At the WC level, TiTaAl in P63/mmc shows a bulk modulus B0 of 156 GPa. According to DFT-r2SCAN, MnCu5 in Cmmm has a bulk modulus B0 of 145 GPa. According to r2SCAN+D3(BJ), PdSe2 in Pa-3 has a bulk modulus B0 of 97 GPa. At the DFT-PBEsol level, PrSeCl in No. 129 shows a bulk modulus B0 of 71 GPa. According to HSEsol, Sc2Rh4TlAl in P4/mmm has a bulk modulus B0 of 185 GPa. At the DFT-r2SCAN level, MnIr2Sn4 intermetallic in No. 166 (remark: not the ground state; doubtful: it relaxed to a cell whose proportions differ from the given one's by over 8%) shows a bulk modulus B0 of 101 GPa. According to MACE-MPA-0 (machine-learned potential), SrTlAlSe4 (strontium thallium aluminum selenide) in No. 125 has a bulk modulus B0 of 28 GPa. At the PET-MAD-S 1.6 (machine-learned potential) level, MgIn2SnAs4 (magnesium indium tin arsenide) in No. 1 shows a bulk modulus B0 of 52 GPa.